We ran r2SCAN+rVV10 on polar orthorhombic HfO2 (space group 29) with cation-site Ca at 3.12% and compensating O vacancies on 1.56% of the O sublattice (biaxially strained (+1%) (111) film, single Hf31CaO63 SQS, coherent polarization reversal by exchange of the polar and nonpolar spacer layers) (remark: another path to the same state is lower) and found that its volume per cation site (at the transition state) is 35.26 Å³ and its theoretical band gap (at the transition state) is 4.26 eV.
When polar orthorhombic HfO2 (space group 29) with cation-site Ba at 3.12% and compensating O vacancies on 1.56% of the O sublattice (biaxially strained (+2%) (001) film, single Hf31BaO63 SQS, coherent polarization reversal by exchange of the polar and nonpolar spacer layers) is calculated with r2SCAN+rVV10, the volume per cation site (at the transition state) is 34.62 Å³ and the theoretical band gap (at the transition state) is 4.39 eV.